At the HISS level, a Nb-on-Al substitution (Nb_Al) in corundum (Al2O3) (μ_tot(q = +1) = 1 μB, μ_tot(q = 0) = 2 μB) (remark: such values missed their lab check) shows a vertical emission energy for recombination of a conduction band electron with the defect in charge state +1 of 2.94 eV, an optical ionization energy (vertical) for electron detrapping from charge 0 of 5.42 eV, a classical (Franck-Condon) emission energy for radiative hole capture at charge 0 of 4.02 eV and a vertical optical transition energy for hole ionization at q = +1 of 6.51 eV.
According to HISS, a Ca-on-Hf substitution complexed with the O vacancy (Ca_Hf–V_O) in monoclinic HfO2 (oxygen site having 3 hafnium neighbours, mean distance 2.08 Å, excess of spin-up over spin-down worth 0 μB at charge +2 and 1 μB at charge +1, charge +2 relaxed to a metastable form) (remark: may be a broken-symmetry spin state; one charge is never the lowest (negative U); such values missed their lab check) has a vertical emission energy for recombination of a conduction band electron with the defect in charge state +2 of 4.33 eV.
According to HSE, a Co-on-In substitution (Co_In) in bixbyite In2O3 (indium site having 6 oxygen neighbours, mean distance 2.18 Å, excess of spin-up over spin-down worth 1 μB at charge +1 and 2 μB at charge 0, charge 0 relaxed to a metastable form) (remark: a lower electronic state was found; such energies were too low in their lab check) has a vertical emission energy for recombination of a conduction band electron with the defect in charge state +1 of 0.37 eV and an optical ionization energy (vertical) for electron detrapping from charge 0 of 2.35 eV.
At the r²SCAN level, the Si vacancy (V_Si) in zircon (O4SiZr) (total spin moment of 1 μB in the -1 charge state and 0 μB in the -2 charge state, with a metastable structure in the -2 charge state) (remark: one charge is never the lowest (negative U); such energies were too low in their lab check) shows a vertical emission energy for recombination of a conduction band electron with the defect in charge state -1 of 0.87 eV, an optical ionization energy (vertical) for electron detrapping from charge -2 of 4.36 eV, a classical (Franck-Condon) emission energy for radiative hole capture at charge -2 of 0.87 eV and a vertical optical transition energy for hole ionization at q = -1 of 4.37 eV.